* orthorhombic AuCu (#59), (100) facet, 5.6 Å film: DFT-PBEsol avg. NN distance rNN 2.523 Å, vertical distance between the film's topmost and bottommost nuclei 4.166 Å, minimum interatomic distance 2.491 Å
* cubic BaPPt (#198), neutral platinum-on-phosphorus antisite defect, 24-atom cell: DFT (r2SCAN) DOS near EF (about ±0.4 eV) 0.365 states/eV per atom
* trigonal ordered W₀.₅Mo₀.₅S₀.₅Se₁.₅ (#156), bismuth-on-sulfur substitution, 1 in 4: DFT-PBEsol (remark: doubtful: it includes the strain energy of another functional's geometry) energy of substitution 2.4 eV
* orthorhombic GeMn₂Ru (#40), (100) facet, 4.1 Å film: DFT-PBEsol magnetization M 1.4 Bohr magnetons per atom
* zinc-blende AlN, (110) facet, 9.3 Å film: DFT (r2SCAN) EA 2.7 eV; vs lab value: AlN (wurtzite, P63mc): electron affinity 1.9 eV (298 K)
* AsBrSb₄Te₄, neutral antimony vacancy (site 4 of 4) in a sheet, 20-atom cell, from the pure elements: DFT-PBEsol E_f 1.3 eV
* monoclinic AsCa₂Mg₄N₃ (#8), neutral native calcium interstitial, 50-atom cell, from the pure elements: DFT-PBE E_f 2.2 eV
* hexagonal AlPbZr₄ (#187), scandium-on-zirconium substitution (next to 2 Al, 3 Pb and 6 Zr), 1 in 24: MACE-MPA-0 (machine-learned potential) energy of substitution -0.1 eV
* Al, silicon at a substitutional site, 1 in 27: DFT-PBE (remark: doubtful: it includes the strain energy of another functional's geometry) energy of substitution 0.5 eV
* MoPt2-type Pt₂V, (001) facet, 16.8 Å film: rev-vdW-DF2 E_surf 2.6 J/m²
* BNbO4 (I41/amd): DFT (LDA) calculated band-gap energy 2.9 eV
* orthorhombic IrO₄W (#65), (100) facet, 6.6 Å film: DFT-PBE electron work function 5.7 eV